Simulation summary

formula & symmetry & system & method & avg. NN distance rNN [Å] & film thickness t from the outermost nuclear positions [Å] & minimum distance between any two atoms [Å] \\
\hline
AlCoNbNi(110) & F-43m, No. 216 & 4.2 Å slab & DFT-r2SCAN & 2.424 & 2.102 & 2.416 \\